Calculated properties

According to HSE, Y8C4Bi (C2/m) (remark: doubtful: it includes the strain energy of another functional's geometry) has a ΔEf of -0.45 eV/atom. According to GGA-PBEsol, CoTiSi (P21/m) has a ΔEf of -0.87 eV/atom. According to GGA-PBEsol, Ga5Co6Ge (Cmmm) has a ΔEf of -0.30 eV/atom. According to SevenNet-0 (machine-learned potential), PtTcO4 (P21/c) has a ΔEf of -1.01 eV/atom.